Computed values

We ran PBE on In2HfZrSi2 (space group P-3m1) (at a pressure of 8 GPa) and found that its dilatation ΔV/V is -6.779 %.
We ran rigid-ion Morse (force field) on ordered Ge0.75Si0.25O2 (space group C2/m) (uniaxial strain ε = +1.5% along [100]) and found that its energy relative to the unstrained structure is 2.159 meV atom⁻¹ and its σ (uniaxial, tension positive) is 5.002 GPa.
When Sb (space group Im-3m) is calculated with revPBE (remark: doubtful), the density of electronic states g(E) within roughly 0.4 eV on either side of the Fermi level is 0.604 states/eV per atom.
We ran PBE+D3(BJ) on W2Sn2S3Se5 (space group P3m1) (at a pressure of 6 GPa) and found that its lattice parameter along the a axis is 3.354 angstrom, its unit-cell parameter c is 23.65 angstrom, its ρ_calc is 7.899 g/cc, its ⟨dNN⟩ is 2.563 angstrom, its minimum distance from W to its nearest neighbors is 2.445 angstrom and its largest W–ligand distance in the first coordination shell is 2.540 angstrom.
When ordered In0.75Al0.25N (space group Pm) is calculated with PBE (remark: doubtful: it includes the strain energy of another functional's geometry), the E_form is -0.19 eV atom⁻¹.
We ran r2SCAN on FeSi (space group F-43m) (remark: doubtful) and found that its volume is 18.9 Å³ per atom.
When ordered In0.75Ga0.25N (space group Pm) (uniaxial strain ε = +0.8% along [010]) is calculated with PBEsol, the lattice parameter along the a axis is 5.577 angstrom, the cell parameter along the b axis is 3.467 angstrom, the unit-cell parameter c is 5.972 angstrom, the ρ_calc is 6.761 g/cc, the ⟨dNN⟩ is 2.051 angstrom and the minimum distance from In to its nearest neighbors is 2.123 angstrom.
We ran PBEsol on InScO3 (space group P3m1) (biaxial ε∥ = -1.2%, (11-20) plane) (remark: doubtful) and found that its hole effective mass (harmonic mean over directions) is 1.252 mₑ.
We ran r2SCAN on Cd2HgS2Se (space group P3m1) (remark: without LO-TO splitting) and found that its highest-frequency Γ mode without LO–TO splitting is 282 cm-1.
When NaCoO2 (space group Pmmn) is calculated with PBE, the density of electronic states g(E) within roughly 0.2 eV on either side of the Fermi level is 0.739 states/eV per atom and the spin polarisation of the electronic states near the Fermi level is -67.28 %.
We ran optB88-vdW on a sheet of Pt3GeSe4 (remark: doubtful) and found that its CBM depth below vacuum is 5.52 eV.
When Cs2Sn2Cl3Br3 (space group Pmm2) (+2.4% biaxial strain in the (001) plane, other dimensions held) is calculated with PET-OMAD-S (machine-learned potential), the energy relative to the unstrained structure is 5.929 meV atom⁻¹ and the average in-plane stress (σxx + σyy)/2 (tensile > 0) is 0.970 GPa.
When TiRuO4 (space group Pmn21) (-2.25% strain along the [001] axis, no transverse cell relaxation) is calculated with PBEsol, the theoretical E_gap is 0.00 eV.
When WTiSi2 (space group Pmc21) is calculated with PET-OMat-S (machine-learned potential), the Voigt–Reuss–Hill shear modulus is 91.30 GPa and the E_VRH is 235.7 GPa.
We ran r2SCAN on LiGa3 (space group Pm-3m) (lattice fixed to that of LuGa3) and found that its density of electronic states g(E) within roughly 0.2 eV on either side of the Fermi level is 0.374 states/eV per atom, its Voigt–Reuss–Hill shear modulus is 14.15 GPa, its E_VRH is 37.02 GPa, its second-order elastic constant C11 is 61.03 GPa, its second-order elastic constant C12 is 17.68 GPa and its second-order elastic constant C44 is 10.57 GPa.
When ordered HgS0.5Se0.5 (space group P-4m2) is calculated with AM05, the volume is 27.5 Å³ per atom.
We ran AM05 on CuNiSeTe (space group R3m) (at 4 GPa) and found that its volume is 16.4 Å³ per atom.
When HfTa3Si2Ge2 (space group Pm) (at a pressure of 3 GPa) is calculated with LAK, the density of electronic states g(E) within roughly 0.2 eV on either side of the Fermi level is 0.478 states/eV per atom.
When HfN (space group P63/mmc) (initialized in the NiAs-type phase) is calculated with r2SCAN+rVV10, the density of electronic states g(E) within roughly 0.2 eV on either side of the Fermi level is 0.331 states/eV per atom and the average Fermi velocity is 5.370 10⁵ m/s.
When InGaAl2Sb4 (space group Pm) is calculated with PET-OMat-S (machine-learned potential), the E_form is -0.12 eV atom⁻¹.
We ran PET-OMAD-S (machine-learned potential) on Be2Hg3Zn3S8 (space group P3m1) and found that its K0 is 69 GPa.
We ran r2SCAN on In2GaAl2P5 (space group R3m) (uniaxial strain ε = +3.6% along [1-100]) and found that its energy relative to the unstrained structure is 10.33 meV atom⁻¹ and its σ (uniaxial, tension positive) is 4.108 GPa.
We ran PBE on zinc-blende CdSe (lattice fixed to that of HgSe) and found that its VRH Poisson's ratio is 0.326, its isotropic aggregate VP is 3.401 km/s, its vt (polycrystal) is 1.729 km/s and its Debye characteristic temperature from elastic data is 183.6 K. When unstrained CdSe (P63mc) is measured, the Poisson's ratio is 0.37, the longitudinal speed of sound is 3.57 km/s (single crystal, low temperature, resonant Brillouin scattering), the transverse speed of sound is 1.54 km/s (300 K) and the Debye temperature is 180 K.
We ran PET-OMAD-S (machine-learned potential) on Ag3Cu3SnSb (space group Pmm2) (biaxial ε∥ = -1%, (001) plane) and found that its energy relative to the unstrained structure is 1.465 meV atom⁻¹ and its average in-plane stress (σxx + σyy)/2 (tensile > 0) is -1.362 GPa.